Relaxed structures from a DFT study of interstitial H at the threading screw (c-type) dislocation in ZnO (P63mc)

They can include metastable forms and reference structures, such as a clean host or a free molecule. Learned potentials proposed many of the starting structures, and made any amorphous part.

The defect in the perfect supercell (HO336Zn336, charge +1), relaxed in r2SCAN:
673
Lattice="17.7938 -19.6126 0 21.0291 19.6126 0 0 0 10.4225" pbc="T T T"
Zn 17.805 -17.752 0.028
Zn 16.196 -14.929 0.001
Zn 19.43 -14.935 0.012
Zn 11.314 -12.128 0.003
Zn 14.559 -12.118 0.016
Zn 17.814 -12.12 0.013
Zn 33.964 -0.963 0.012
Zn 37.208 -0.956 0.011
Zn 1.623 -0.942 0
Zn 35.585 1.842 0.001
Zn 3.243 1.866 0
Zn 32.334 1.856 0.015
Zn 30.72 4.672 0.002
O 17.784 -17.74 2.009
O 16.18 -14.932 1.988
O 19.416 -14.936 1.991
O 22.647 -14.942 1.97
O 11.32 -12.133 1.983
O 14.56 -12.132 1.993
O 17.802 -12.13 1.989
O 21.032 -12.138 1.973
O 24.265 -12.141 1.965
O 9.704 -9.335 1.966
O 12.941 -9.332 1.971
O 16.178 -9.331 1.973
O 19.418 -9.331 1.968
O 22.649 -9.338 1.965
O 25.883 -9.341 1.961
O 8.086 -6.536 1.963
O 11.321 -6.533 1.964
O 14.559 -6.531 1.965
O 17.796 -6.532 1.964
O 21.033 -6.532 1.962
O 24.265 -6.537 1.961
O 27.499 -6.541 1.961
O 30.734 -6.545 1.962
O 6.468 -3.735 1.964
O 9.703 -3.733 1.962
O 12.939 -3.732 1.961
O 16.176 -3.731 1.96
O 19.413 -3.732 1.959
O 22.648 -3.733 1.959
O 25.882 -3.737 1.961
O 29.116 -3.741 1.964
O 32.35 -3.747 1.968
O 1.615 -0.932 1.978
O 4.85 -0.934 1.968
O 8.085 -0.933 1.963
O 11.321 -0.932 1.96
O 14.557 -0.931 1.958
O 17.794 -0.931 1.958
O 21.029 -0.931 1.958
O 24.264 -0.933 1.96
O 27.497 -0.937 1.964
O 30.731 -0.941 1.972
O 33.966 -0.948 1.988
O 37.202 -0.943 1.99
O 3.231 1.868 1.978
O 6.467 1.868 1.967
O 9.703 1.868 1.961
O 12.94 1.869 1.958
O 16.176 1.869 1.957
O 19.411 1.87 1.957
O 22.646 1.87 1.959
O 25.881 1.868 1.962
O 29.113 1.864 1.97
O 32.346 1.861 1.992
O 35.581 1.859 1.988
O 8.087 4.669 1.963
O 11.323 4.669 1.959
O 14.559 4.67 1.957
O 17.794 4.67 1.957
O 21.03 4.671 1.958
O 24.265 4.671 1.96
O 27.497 4.67 1.965
O 30.728 4.67 1.982
O 33.938 4.689 1.991
O 9.706 7.469 1.96
O 12.941 7.469 1.958
O 16.177 7.47 1.958
O 19.413 7.471 1.958
O 22.649 7.471 1.959
O 25.885 7.471 1.963
O 29.12 7.471 1.969
O 11.323 10.269 1.96
O 14.559 10.27 1.96
O 17.796 10.27 1.96
O 21.031 10.271 1.96
O 24.267 10.272 1.961
O 27.502 10.273 1.964
O 16.177 13.069 1.964
O 19.413 13.071 1.964
O 22.648 13.073 1.964
O 25.883 13.074 1.963
O 17.794 15.87 1.972
O 21.03 15.873 1.97
O 24.263 15.877 1.967
Zn 14.526 -15.858 2.438
Zn 17.812 -15.866 2.608
Zn 21.044 -15.879 2.603
Zn 16.187 -13.055 2.602
Zn 19.425 -13.063 2.61
Zn 22.655 -13.073 2.596
Zn 12.937 -13.044 2.599
Zn 11.32 -10.253 2.595
Zn 21.036 -10.265 2.596
Zn 24.268 -10.272 2.591
Zn 27.501 -10.276 2.588
Zn 14.561 -10.248 2.603
Zn 17.802 -10.25 2.599
Zn 9.703 -7.462 2.592
Zn 12.94 -7.455 2.593
Zn 16.179 -7.454 2.594
Zn 19.416 -7.458 2.592
Zn 22.649 -7.467 2.59
Zn 25.882 -7.474 2.588
Zn 29.115 -7.479 2.588
Zn 4.855 -4.672 2.592
Zn 8.088 -4.666 2.59
Zn 11.322 -4.661 2.589
Zn 14.559 -4.658 2.589
Zn 17.795 -4.659 2.588
Zn 21.03 -4.662 2.588
Zn 24.263 -4.67 2.588
Zn 27.495 -4.676 2.589
Zn 30.728 -4.683 2.592
Zn 3.239 -1.872 2.597
Zn 6.472 -1.868 2.592
Zn 9.706 -1.864 2.588
Zn 12.941 -1.862 2.587
Zn 16.176 -1.861 2.586
Zn 19.411 -1.862 2.586
Zn 22.644 -1.865 2.587
Zn 25.875 -1.872 2.589
Zn 29.106 -1.879 2.594
Zn 32.338 -1.888 2.599
Zn 35.584 -1.888 2.61
Zn 1.624 0.929 2.61
Zn 4.858 0.931 2.597
Zn 8.09 0.934 2.59
Zn 11.324 0.936 2.587
Zn 14.559 0.937 2.585
Zn 17.793 0.938 2.584
Zn 21.027 0.936 2.585
Zn 24.258 0.934 2.588
Zn 27.488 0.927 2.592
Zn 30.715 0.918 2.603
Zn 33.958 0.913 2.601
Zn 37.204 0.911 2.608
Zn 6.477 3.735 2.594
Zn 9.709 3.736 2.588
Zn 12.942 3.736 2.585
Zn 16.177 3.737 2.584
Zn 19.411 3.737 2.585
Zn 22.644 3.736 2.586
Zn 25.874 3.734 2.59
Zn 29.099 3.729 2.595
Zn 32.325 3.723 2.598
Zn 8.092 6.537 2.59
Zn 11.325 6.536 2.587
Zn 14.56 6.536 2.585
Zn 17.795 6.537 2.585
Zn 21.029 6.537 2.586
Zn 24.263 6.538 2.588
Zn 27.495 6.538 2.593
Zn 30.727 6.542 2.601
Zn 12.942 9.335 2.587
Zn 16.177 9.335 2.587
Zn 19.413 9.336 2.587
Zn 22.648 9.337 2.588
Zn 25.881 9.339 2.59
Zn 29.114 9.343 2.593
Zn 14.557 12.133 2.589
Zn 17.795 12.133 2.59
Zn 21.031 12.135 2.59
Zn 24.266 12.138 2.59
Zn 27.499 12.142 2.59
Zn 16.174 14.93 2.595
Zn 19.414 14.932 2.596
Zn 22.651 14.935 2.594
Zn 21.037 17.731 2.603
H 15.655 -16.501 4.271
O 14.832 -16.035 4.517
O 17.766 -15.875 4.604
O 21.027 -15.882 4.582
O 12.969 -13.079 4.588
O 19.407 -13.078 4.59
O 22.644 -13.078 4.575
O 16.186 -13.018 4.587
O 11.331 -10.266 4.576
O 14.558 -10.253 4.582
O 21.028 -10.274 4.575
O 24.262 -10.275 4.569
O 27.497 -10.277 4.566
O 17.799 -10.243 4.578
O 9.707 -7.47 4.57
O 12.941 -7.459 4.571
O 16.176 -7.457 4.572
O 19.414 -7.458 4.57
O 22.645 -7.472 4.568
O 25.879 -7.475 4.566
O 29.113 -7.478 4.566
O 4.855 -4.672 4.57
O 8.088 -4.669 4.568
O 11.322 -4.664 4.567
O 14.558 -4.661 4.567
O 17.794 -4.661 4.566
O 21.029 -4.663 4.566
O 24.261 -4.671 4.566
O 27.494 -4.675 4.567
O 30.726 -4.681 4.569
O 3.236 -1.869 4.576
O 6.471 -1.869 4.57
O 9.705 -1.865 4.566
O 12.94 -1.863 4.565
O 16.175 -1.862 4.564
O 19.41 -1.863 4.564
O 22.645 -1.865 4.564
O 25.876 -1.871 4.567
O 29.107 -1.876 4.572
O 32.331 -1.89 4.577
O 35.588 -1.867 4.59
O 1.615 0.934 4.59
O 4.852 0.932 4.576
O 8.087 0.934 4.569
O 11.322 0.936 4.565
O 14.558 0.937 4.563
O 17.793 0.937 4.563
O 21.028 0.937 4.563
O 24.261 0.934 4.566
O 27.491 0.929 4.571
O 30.719 0.924 4.581
O 33.928 0.896 4.586
O 37.191 0.952 4.603
O 6.468 3.734 4.572
O 9.704 3.736 4.566
O 12.941 3.737 4.563
O 16.177 3.738 4.562
O 19.413 3.738 4.563
O 22.648 3.737 4.564
O 25.883 3.735 4.569
O 29.116 3.726 4.575
O 32.371 3.714 4.588
O 8.086 6.536 4.568
O 11.323 6.537 4.565
O 14.56 6.538 4.563
O 17.796 6.538 4.563
O 21.033 6.538 4.564
O 24.271 6.538 4.567
O 27.511 6.534 4.572
O 30.756 6.526 4.584
O 12.941 9.337 4.565
O 16.178 9.339 4.565
O 19.415 9.339 4.565
O 22.651 9.339 4.566
O 25.888 9.337 4.568
O 29.126 9.333 4.572
O 14.559 12.138 4.568
O 17.796 12.14 4.568
O 21.032 12.14 4.568
O 24.268 12.139 4.568
O 27.503 12.138 4.569
O 16.177 14.94 4.574
O 19.414 14.942 4.574
O 22.649 14.941 4.573
O 21.033 17.745 4.582
Zn 17.816 -17.759 5.242
Zn 19.433 -14.944 5.213
Zn 22.655 -14.943 5.204
Zn 11.316 -12.111 5.208
Zn 14.567 -12.094 5.228
Zn 17.83 -12.086 5.217
Zn 21.04 -12.136 5.207
Zn 24.268 -12.141 5.198
Zn 9.702 -9.329 5.201
Zn 12.939 -9.313 5.208
Zn 16.181 -9.312 5.208
Zn 19.427 -9.316 5.204
Zn 22.652 -9.336 5.198
Zn 25.883 -9.341 5.194
Zn 30.731 -6.552 5.196
Zn 8.087 -6.534 5.197
Zn 11.32 -6.525 5.198
Zn 14.559 -6.521 5.199
Zn 17.798 -6.523 5.197
Zn 21.035 -6.526 5.196
Zn 24.265 -6.538 5.194
Zn 27.497 -6.544 5.194
Zn 32.342 -3.764 5.203
Zn 6.472 -3.736 5.197
Zn 9.704 -3.73 5.195
Zn 12.94 -3.727 5.194
Zn 16.177 -3.726 5.194
Zn 19.413 -3.728 5.193
Zn 22.647 -3.731 5.193
Zn 25.878 -3.74 5.194
Zn 29.109 -3.747 5.197
Zn 30.716 -0.952 5.207
Zn 33.943 -0.994 5.215
Zn 37.217 -0.954 5.212
Zn 1.628 -0.943 5.212
Zn 4.858 -0.938 5.202
Zn 8.09 -0.933 5.196
Zn 11.323 -0.93 5.193
Zn 14.558 -0.928 5.192
Zn 17.793 -0.928 5.191
Zn 21.027 -0.93 5.192
Zn 24.259 -0.933 5.194
Zn 27.488 -0.941 5.198
Zn 32.318 1.836 5.227
Zn 3.246 1.862 5.213
Zn 6.475 1.867 5.2
Zn 9.707 1.869 5.194
Zn 12.941 1.87 5.191
Zn 16.176 1.871 5.19
Zn 19.41 1.871 5.19
Zn 22.642 1.87 5.192
Zn 25.872 1.867 5.197
Zn 29.096 1.857 5.207
Zn 8.091 4.669 5.196
Zn 11.325 4.669 5.192
Zn 14.559 4.67 5.19
Zn 17.794 4.67 5.19
Zn 21.028 4.67 5.191
Zn 24.261 4.67 5.194
Zn 27.49 4.669 5.2
Zn 30.706 4.662 5.208
Zn 9.707 7.469 5.194
Zn 12.942 7.469 5.191
Zn 16.177 7.469 5.191
Zn 19.413 7.47 5.191
Zn 22.649 7.47 5.192
Zn 25.884 7.47 5.195
Zn 29.121 7.47 5.201
Zn 11.323 10.266 5.193
Zn 14.559 10.267 5.193
Zn 17.796 10.268 5.193
Zn 21.032 10.269 5.194
Zn 24.267 10.27 5.194
Zn 27.502 10.272 5.196
Zn 16.177 13.065 5.197
Zn 19.414 13.067 5.197
Zn 22.65 13.069 5.197
Zn 25.884 13.072 5.196
Zn 17.796 15.862 5.206
Zn 21.034 15.867 5.204
Zn 24.269 15.871 5.2
Zn 16.325 -14.766 5.348
Zn 35.512 1.653 5.344
Zn 33.788 4.775 5.298
O 17.79 -17.743 7.211
O 19.406 -14.942 7.19
O 22.644 -14.943 7.182
O 11.339 -12.151 7.183
O 14.564 -12.136 7.2
O 17.797 -12.134 7.192
O 21.029 -12.14 7.184
O 24.263 -12.142 7.176
O 9.71 -9.343 7.179
O 12.941 -9.337 7.184
O 16.179 -9.334 7.185
O 19.416 -9.333 7.181
O 22.648 -9.339 7.176
O 25.882 -9.341 7.172
O 8.089 -6.539 7.175
O 11.322 -6.536 7.176
O 14.558 -6.534 7.177
O 17.796 -6.533 7.175
O 21.032 -6.533 7.174
O 24.265 -6.538 7.172
O 27.5 -6.541 7.172
O 30.734 -6.544 7.174
O 6.469 -3.736 7.175
O 9.703 -3.734 7.173
O 12.939 -3.733 7.172
O 16.176 -3.732 7.172
O 19.413 -3.732 7.171
O 22.648 -3.733 7.171
O 25.882 -3.736 7.172
O 29.117 -3.74 7.175
O 32.351 -3.745 7.181
O 1.614 -0.933 7.19
O 4.849 -0.933 7.18
O 8.085 -0.933 7.174
O 11.321 -0.932 7.171
O 14.557 -0.932 7.17
O 17.794 -0.931 7.169
O 21.03 -0.931 7.17
O 24.265 -0.932 7.172
O 27.5 -0.935 7.176
O 30.734 -0.939 7.184
O 33.967 -0.942 7.192
O 37.203 -0.932 7.19
O 3.231 1.869 7.19
O 6.467 1.868 7.178
O 9.703 1.868 7.172
O 12.939 1.869 7.169
O 16.176 1.869 7.168
O 19.412 1.87 7.168
O 22.648 1.87 7.17
O 25.883 1.869 7.174
O 29.117 1.868 7.184
O 32.353 1.86 7.199
O 8.086 4.669 7.174
O 11.322 4.669 7.17
O 14.559 4.67 7.168
O 17.795 4.67 7.168
O 21.032 4.67 7.169
O 24.269 4.67 7.172
O 27.508 4.669 7.178
O 30.753 4.663 7.183
O 33.992 4.657 7.202
O 9.705 7.469 7.172
O 12.941 7.47 7.169
O 16.178 7.47 7.169
O 19.414 7.471 7.169
O 22.651 7.471 7.171
O 25.889 7.47 7.173
O 29.129 7.466 7.179
O 11.323 10.269 7.171
O 14.56 10.27 7.171
O 17.796 10.271 7.171
O 21.032 10.272 7.172
O 24.268 10.272 7.173
O 27.505 10.27 7.175
O 16.177 13.071 7.175
O 19.413 13.073 7.175
O 22.648 13.074 7.175
O 25.884 13.073 7.174
O 17.794 15.874 7.184
O 21.028 15.876 7.182
O 24.264 15.876 7.178
O 16.183 -14.925 7.262
O 35.576 1.852 7.261
Zn 21.038 -15.876 7.817
Zn 12.952 -13.056 7.841
Zn 19.421 -13.069 7.819
Zn 22.653 -13.073 7.809
Zn 11.324 -10.269 7.812
Zn 17.803 -10.253 7.817
Zn 21.036 -10.267 7.808
Zn 24.268 -10.272 7.802
Zn 27.5 -10.276 7.799
Zn 14.561 -10.25 7.819
Zn 9.705 -7.468 7.803
Zn 12.94 -7.459 7.806
Zn 16.179 -7.456 7.806
Zn 19.416 -7.459 7.804
Zn 22.649 -7.468 7.801
Zn 25.882 -7.474 7.8
Zn 29.115 -7.478 7.8
Zn 4.855 -4.673 7.803
Zn 8.088 -4.669 7.801
Zn 11.322 -4.663 7.801
Zn 14.558 -4.66 7.801
Zn 17.795 -4.66 7.8
Zn 21.03 -4.663 7.799
Zn 24.263 -4.67 7.799
Zn 27.495 -4.675 7.801
Zn 30.728 -4.682 7.804
Zn 3.239 -1.873 7.81
Zn 6.472 -1.869 7.803
Zn 9.706 -1.865 7.8
Zn 12.941 -1.863 7.798
Zn 16.176 -1.862 7.797
Zn 19.411 -1.862 7.797
Zn 22.645 -1.865 7.798
Zn 25.877 -1.871 7.801
Zn 29.108 -1.878 7.806
Zn 32.341 -1.888 7.816
Zn 35.588 -1.881 7.819
Zn 1.629 0.926 7.829
Zn 4.858 0.932 7.81
Zn 8.09 0.934 7.802
Zn 11.324 0.936 7.798
Zn 14.559 0.937 7.796
Zn 17.793 0.938 7.796
Zn 21.027 0.937 7.797
Zn 24.26 0.934 7.799
Zn 27.49 0.93 7.806
Zn 30.717 0.92 7.818
Zn 6.475 3.735 7.805
Zn 9.708 3.736 7.799
Zn 12.942 3.736 7.797
Zn 16.177 3.737 7.796
Zn 19.412 3.737 7.796
Zn 22.646 3.737 7.798
Zn 25.88 3.736 7.802
Zn 29.115 3.734 7.811
Zn 32.342 3.716 7.84
Zn 8.091 6.537 7.801
Zn 11.325 6.536 7.798
Zn 14.56 6.536 7.796
Zn 17.795 6.537 7.796
Zn 21.03 6.537 7.797
Zn 24.266 6.538 7.799
Zn 27.501 6.538 7.804
Zn 30.737 6.537 7.814
Zn 12.942 9.335 7.798
Zn 16.177 9.335 7.798
Zn 19.413 9.336 7.798
Zn 22.648 9.337 7.799
Zn 25.883 9.339 7.801
Zn 29.117 9.339 7.805
Zn 14.558 12.134 7.801
Zn 17.795 12.134 7.802
Zn 21.031 12.136 7.802
Zn 24.266 12.138 7.801
Zn 27.5 12.14 7.802
Zn 16.176 14.931 7.808
Zn 19.413 14.933 7.808
Zn 22.649 14.937 7.806
Zn 21.033 17.734 7.817
Zn 14.575 -15.888 7.861
Zn 17.822 -15.887 7.856
Zn 16.187 -13.027 7.866
Zn 33.936 0.899 7.864
Zn 37.228 0.912 7.856
O 14.557 -15.876 9.838
O 17.802 -15.88 9.825
O 21.029 -15.877 9.794
O 12.944 -13.069 9.809
O 16.18 -13.059 9.829
O 19.411 -13.074 9.797
O 22.646 -13.076 9.786
O 11.326 -10.272 9.789
O 14.56 -10.266 9.795
O 17.796 -10.265 9.793
O 21.029 -10.272 9.786
O 24.263 -10.274 9.78
O 27.498 -10.276 9.777
O 9.707 -7.47 9.781
O 12.941 -7.466 9.784
O 16.176 -7.465 9.784
O 19.412 -7.465 9.782
O 22.646 -7.471 9.779
O 25.88 -7.473 9.777
O 29.115 -7.475 9.777
O 4.854 -4.671 9.781
O 8.088 -4.669 9.779
O 11.323 -4.666 9.779
O 14.558 -4.664 9.778
O 17.794 -4.664 9.778
O 21.029 -4.666 9.777
O 24.263 -4.67 9.777
O 27.497 -4.673 9.778
O 30.731 -4.675 9.782
O 3.234 -1.869 9.788
O 6.469 -1.868 9.782
O 9.704 -1.866 9.778
O 12.94 -1.864 9.776
O 16.175 -1.864 9.775
O 19.411 -1.864 9.775
O 22.646 -1.866 9.776
O 25.879 -1.87 9.778
O 29.113 -1.872 9.783
O 32.348 -1.876 9.792
O 35.587 -1.871 9.796
O 1.616 0.934 9.805
O 4.851 0.934 9.788
O 8.086 0.934 9.78
O 11.322 0.936 9.776
O 14.558 0.936 9.774
O 17.794 0.937 9.774
O 21.029 0.936 9.774
O 24.263 0.934 9.777
O 27.497 0.931 9.783
O 30.73 0.929 9.794
O 33.959 0.921 9.827
O 37.212 0.927 9.824
O 6.47 3.735 9.783
O 9.705 3.736 9.777
O 12.941 3.737 9.775
O 16.177 3.737 9.774
O 19.413 3.737 9.774
O 22.648 3.737 9.776
O 25.884 3.735 9.779
O 29.119 3.733 9.788
O 32.35 3.73 9.808
O 8.087 6.536 9.779
O 11.323 6.537 9.776
O 14.559 6.537 9.774
O 17.796 6.538 9.774
O 21.032 6.538 9.775
O 24.269 6.537 9.777
O 27.505 6.536 9.782
O 30.742 6.534 9.791
O 12.941 9.338 9.776
O 16.178 9.338 9.776
O 19.414 9.339 9.776
O 22.65 9.339 9.777
O 25.886 9.338 9.779
O 29.122 9.337 9.783
O 14.559 12.139 9.778
O 17.796 12.139 9.78
O 21.032 12.14 9.78
O 24.267 12.14 9.779
O 27.502 12.139 9.78
O 16.176 14.939 9.785
O 19.413 14.941 9.786
O 22.649 14.941 9.784
O 21.029 17.742 9.794
Zn 22.656 -14.941 10.415
Zn 21.039 -12.134 10.417
Zn 24.269 -12.14 10.409
Zn 9.702 -9.332 10.41
Zn 12.938 -9.324 10.415
Zn 16.181 -9.323 10.417
Zn 19.421 -9.326 10.413
Zn 22.652 -9.335 10.409
Zn 25.884 -9.34 10.405
Zn 8.087 -6.534 10.407
Zn 11.321 -6.528 10.408
Zn 14.559 -6.526 10.409
Zn 17.797 -6.526 10.409
Zn 21.033 -6.53 10.407
Zn 24.265 -6.537 10.405
Zn 27.498 -6.542 10.405
Zn 30.732 -6.548 10.406
Zn 32.347 -3.753 10.413
Zn 6.472 -3.736 10.408
Zn 9.705 -3.731 10.406
Zn 12.94 -3.728 10.405
Zn 16.177 -3.728 10.405
Zn 19.412 -3.729 10.404
Zn 22.647 -3.732 10.404
Zn 25.879 -3.739 10.405
Zn 29.112 -3.744 10.409
Zn 4.856 -0.936 10.413
Zn 8.089 -0.933 10.407
Zn 11.323 -0.93 10.404
Zn 14.558 -0.929 10.403
Zn 17.793 -0.929 10.402
Zn 21.028 -0.931 10.403
Zn 24.261 -0.934 10.404
Zn 27.492 -0.939 10.409
Zn 30.725 -0.947 10.416
Zn 6.475 1.867 10.411
Zn 9.707 1.869 10.405
Zn 12.941 1.87 10.402
Zn 16.176 1.87 10.401
Zn 19.41 1.87 10.401
Zn 22.643 1.869 10.403
Zn 25.875 1.867 10.407
Zn 29.105 1.863 10.415
Zn 8.092 4.67 10.407
Zn 11.325 4.669 10.403
Zn 14.559 4.67 10.402
Zn 17.794 4.67 10.401
Zn 21.028 4.67 10.402
Zn 24.261 4.67 10.405
Zn 27.492 4.67 10.409
Zn 33.95 4.681 10.418
Zn 9.708 7.47 10.405
Zn 12.942 7.469 10.403
Zn 16.177 7.469 10.402
Zn 19.413 7.469 10.402
Zn 22.647 7.47 10.404
Zn 25.881 7.471 10.407
Zn 29.114 7.474 10.413
Zn 11.323 10.268 10.404
Zn 14.559 10.268 10.404
Zn 17.795 10.268 10.404
Zn 21.031 10.269 10.405
Zn 24.266 10.271 10.406
Zn 27.499 10.274 10.408
Zn 16.176 13.065 10.408
Zn 19.413 13.067 10.409
Zn 22.649 13.069 10.408
Zn 25.884 13.073 10.407
Zn 17.794 15.862 10.416
Zn 21.033 15.866 10.414
Zn 24.268 15.872 10.412
